Simulation summary

Calculations on Ga₃V₂Ta₃C (space group P6₃/mcm, No. 193) with DFT-PBE yield a magnetic moment of 0.00 μB/atom.
With DFT-PBE, we obtain for Li₂Si (space group R-3m, No. 166) a formation energy per atom of -0.22 eV/atom.
Calculations on Al₃Ni₅La₈I₃ (space group P-6m2, No. 187) with DFT (r2SCAN) yield a magnetic moment of 0.01 μB/atom.
With r2SCAN+rVV10, we obtain for SrRh2Bi2 (space group I4/mmm) a density ρ of 9.57 g/cm3, a decomposition energy (negative if stable) of 75 meV/atom and an electronic density of states at the Fermi level N(EF) of 0.59 per eV per atom.
With r2SCAN+rVV10, we obtain for tetragonal CoMg₂H₅ a magnetic moment of 0.00 μB/atom.
Calculations on LaW2C2 (space group I4/mmm) with DFT (r2SCAN) yield a magnetic moment of 0.00 μB/atom.
With DFT (r2SCAN), we obtain for CoCuKSe₂ (space group Cccm, No. 66) a density ρ of 4.83 g/cm3, a decomposition energy (negative if stable) of -21 meV/atom and an E_coh per atom of 3.57 eV/atom.
Calculations on (CH₃N₂S)(SCN) (space group P1, No. 1) with r2SCAN+D4 yield a density ρ of 1.56 g/cm3 and a decomposition energy (negative if stable) of 317 meV/atom.